compound; space group; system; functional; result; observed
InGaMgO4; R3m; +1% uniaxial strain along [0001]; PBEsol; "cell parameter a 3.335 Å; lattice parameter c 25.56 Å; calculated density 5.520 g cm⁻³; average nearest-neighbor distance 1.992 Å; min. Ga–1NN distance 1.927 Å; maximum first-shell Ga–neighbour separation r_max 1.968 Å"; -
LaYO3; P3m1; -2.4% biaxial strain in the (0001) plane; PBEsol; "cell parameter a 3.688 Å; lattice parameter c 6.080 Å; calculated density 6.393 g cm⁻³; average nearest-neighbor distance 2.293 Å; (0001) out-of-plane strain 2.830 %"; -
InGa2AlO6; R3; +1.5% uniaxial strain along [1-100]; PBEsol; "cell parameter a 5.128 Å; lattice parameter c 13.60 Å; calculated density 6.135 g cm⁻³; average nearest-neighbor distance 1.937 Å; min. In–1NN distance 2.083 Å; maximum first-shell In–neighbour separation r_max 2.288 Å"; -
Ca3In; Fm-3m; -0.75% biaxial strain in the (111) plane; PBEsol; "cell parameter a 7.896 Å; calculated density 3.172 g cm⁻³; average nearest-neighbor distance 3.410 Å; min. In–1NN distance 3.408 Å; maximum first-shell In–neighbour separation r_max 3.451 Å; (111) out-of-plane strain 0.236 %"; unstrained Ca3In (Fe3Al type (D0_3), Fm-3m): a = 7.86 Å
TiNbRu2; P4/mmm; -0.75% uniaxial strain along [110]; PBEsol; "cell parameter a 3.048 Å; lattice parameter c 6.328 Å; calculated density 9.683 g cm⁻³; average nearest-neighbor distance 2.639 Å; min. Nb–1NN distance 2.720 Å; maximum first-shell Nb–neighbour separation r_max 3.164 Å"; -
Ba3RhFeO6; R-3c; -; PBE+U; "cell parameter a 10.17 Å; lattice parameter c 11.30 Å"; -
CaFe2O4; Cmcm; -; PBEsol; "cell parameter a 3.057 Å; lattice parameter b 9.577 Å; lattice parameter c 9.732 Å; calculated density 5.030 g cm⁻³; average nearest-neighbor distance 1.985 Å; min. O–1NN distance 1.886 Å"; CaFe2O4 (Pnma): density 4.68 g/cm³
Sc3Ni5B2; P4/mbm; -; PBE; "cell parameter a 8.838 Å; lattice parameter c 3.188 Å"; -
BAl2N3; P3m1; at 6 GPa; PBEsol; "cell parameter a 2.913 Å; lattice parameter c 7.153 Å; calculated density 3.374 g cm⁻³; average nearest-neighbor distance 1.709 Å; min. N–1NN distance 1.513 Å; maximum first-shell N–neighbour separation r_max 1.870 Å"; -
CoPd; P-6m2; -1.5% uniaxial strain along [0001]; PBEsol; "cell parameter a 2.663 Å; lattice parameter c 4.123 Å; calculated density 10.84 g cm⁻³; average nearest-neighbor distance 2.572 Å; min. Pd–1NN distance 2.572 Å; maximum first-shell Pd–neighbour separation r_max 2.663 Å"; -
WTiCSi; R3m; -; r2SCAN; "cell parameter a 3.074 Å; lattice parameter c 19.16 Å; calculated density 8.634 g cm⁻³; average nearest-neighbor distance 2.244 Å"; -
Cd2SeTe; R3m; -1.2% biaxial strain in the (0001) plane; PBE; "cell parameter a 4.479 Å; lattice parameter c 22.41 Å; calculated density 5.520 g cm⁻³; average nearest-neighbor distance 2.719 Å; min. Cd–1NN distance 2.675 Å; maximum first-shell Cd–neighbour separation r_max 2.858 Å"; -